{"formula": "C6H3I3", "sg": "P212121", "xc": "DSH", "calculated smallest direct gap [eV]": 5.305}
{"formula": "Ag5Au6", "sg": "Immm", "xc": "GGA-PBEsol", "volume [Å³/atom]": 17.7}
{"formula": "PdPtCo2", "sg": "Pmmm", "case": "with the lattice vectors of Co2PtCu", "xc": "GGA-PBEsol", "magnetic moment [μB/atom]": 1.05}
{"formula": "ordered MgMo0.75W0.25N2", "sg": "Imm2", "case": "(001) in-plane biaxial strain of -2%", "xc": "mBJ", "calculated smallest direct gap [eV]": 1.699}
{"formula": "ordered Al0.75Ga0.25P0.25As0.75", "sg": "Cm", "xc": "r²SCAN", "remark": "doubtful: it includes the strain energy of another functional's geometry", "formation energy [eV/atom]": -0.61}
{"formula": "Fe2Sb3", "sg": "R-3c", "case": "(0001) in-plane biaxial strain of -0.75%", "xc": "GGA-PBEsol", "density of states within about 0.2 eV of the Fermi level [states/eV per atom]": 0.743, "spin polarisation near the Fermi level [%]": -24.05, "largest spin moment on one atom [μB]": 0.504, "magnetocrystalline anisotropy (positive for an easy axis) [meV/atom]": 0.043, "magnetocrystalline anisotropy per volume (positive for an easy axis) [MJ/m³]": 0.367, "orbital moment of the most magnetic element [μB]": 0.025}
{"formula": "ordered Sn0.5Ge0.5Si2N4", "sg": "Pm", "case": "uniaxially strained by +1% along [100], zero transverse strain", "xc": "GGA-PBEsol", "electron effective mass [m_e]": 0.42}
{"formula": "Sn3Cu6AgNi2", "sg": "Imm2", "case": "P = 10 GPa", "xc": "r²SCAN", "longest distance from Ag to its first shell of neighbours [Å]": 2.735, "change in volume [%]": -6.148}
{"formula": "Hg3BeS4", "sg": "P-43m", "xc": "vdW-DF2", "volume [Å³/atom]": 25.1}
{"formula": "HfMnCoRh", "sg": "F-43m", "case": "+0.5% uniaxial strain along [001]", "xc": "GGA-PBEsol", "volume [Å³/atom]": 14.4}
{"formula": "MnPdSrGe2", "sg": "I-4m2", "xc": "MACE-MPA-0 (machine-learned potential)", "bulk modulus [GPa]": 70}
{"formula": "Pd3Pt2Fe3", "sg": "P-4m2", "xc": "r²SCAN", "density of states within about 0.2 eV of the Fermi level [states/eV per atom]": 0.707, "spin polarisation near the Fermi level [%]": -55.84, "largest spin moment on one atom [μB]": 3.321}